We ran r²SCAN+rVV10 on the reaction Si-H + H2O → Si-OH + H2 of one molecule with one Si-H bond in hydrogenated amorphous silicon carbon nitride (SiCN:H) with 39 at.% H (model composition Si36N22C28H54) (at one 1.48 Å bond picked for a low product, with the attacked Si bonded to 2 H, 1 N and 1 C, and the leaving H to 1 Si) (remark: the glass is a bond-switching model) and found that its zero-point correction to the energy of the molecule beside the bond before it reacts (relative to the free gas and the empty glass) is 0.04 eV, its zero-point correction to the transition-state energy (relative to the free gas and the empty glass) is -0.03 eV and its zero-point correction to the reaction energy (from the free gas and the empty glass, with the by-product removed to the gas) is -0.14 eV.

When an O atom (bonded to C, and to Ir of the surface) of intact adsorbed acetic acid on Ir(111) (clean surface) (surface coverage 0.98 nm⁻²) is calculated with r²SCAN on r²SCAN+rVV10 geometries, the Bader charge of O (ground state) is -1.16 e, the Bader charge of O (with the core hole, counting its charge) is -0.72 e and the adsorbate's gain of Bader electrons with the core hole (which overstates the charge transfer) is 0.54.

When the 19 non-hydroxyl O atoms (those within 4 Å of the defect) at an O vacancy holding two H (charge +2; as one H on metal and a hydroxyl; the missing O was bonded to 2 In and 1 Ga; nearest metals Ga at 1.7 Å, In at 2.0 Å, In at 2.4 Å, Ga at 3.3 Å and Zn at 3.8 Å) in low-density a-InGaZnO4 (ρ = 4.75 g/cm³) is calculated with DFT (r2SCAN) (remark: not checked against measurements; a learned potential made the glass; without the cell's charged background, about 0.2 eV higher per unit of positive charge), the mean initial-state O 1s binding-energy shift (relative to the same atoms without the defect) is 0.27 eV.

We ran LAK on r²SCAN geometries on a Zn atom (bonded to 4 O; to 5 O without the defect; 3.80 Å from the defect) at an O vacancy holding one H (charge +1; as H on metal; the missing O was bonded to 1 In, 1 Ga and 1 Zn; nearest metals Zn at 1.8 Å, Ga at 2.0 Å, In at 2.7 Å, Zn at 3.3 Å and Zn at 3.4 Å) in amorphous oxide with a metal composition of In:Ga:Zn = 5:1:6 (remark: such values missed their lab check; a learned potential made the glass) and found that its quadrupole coupling C_Q of ⁶⁷Zn is 18.0 MHz.